Within PBEsol, a (110)-oriented surface of tetragonal MgAu7Al2 [#139] (6.4 Å slab) is found to have a WF of 4.74 eV.
Within r2SCAN+D3(BJ), In_Sn (site 2 of 2) in trigonal Zr2Sn3S10 [#164] (1 out of 9) is found to have a unit-cell parameter a of 3.665 angstrom, a cell length c of 29.41 angstrom, a mean dopant-site bond length (CN = 6) of 2.615 angstrom and an atomic volume change ΔΩ/Ω0 of -0.284 %.
The (110) surface of Hf5Rh4Cu [P4/mmm] (4.6 Å film) was studied in HSE06 (remark: doubtful), where its DOS near EF (about ±0.2 eV) equals 0.557 states/eV per atom.
Within HSE06, Ta substituting for Sc (site 1 of 2) in Sc6SnSe5 [C2/m] (1 in 24) (remark: doubtful: it includes the strain energy of another functional's geometry) is found to have an energy of substitution of 3.50 eV.
A (010)-oriented surface of monoclinic Ga2AlP3 [#9] (17.3 Å slab) was studied in HSEsol, where its ionization potential (IP) equals 5.90 eV.
Within PBEsol, rhombohedral Ga7N3Sb4 [#146] is found to have a DOS near EF (about ±0.4 eV) of 0.186 states/eV per atom.
A (110)-oriented surface of tetragonal LaRhP [#109] (4.3 Å slab) was studied in MS-PBEl, where its DOS near EF (about ±0.2 eV) equals 0.610 states/eV per atom.
A 2D slab of monoclinic ordered Zr0.5Ti0.5Se2 [#12] (2-layer stack) was studied in r2SCAN+D3(BJ), where its EA equals 5.47 eV.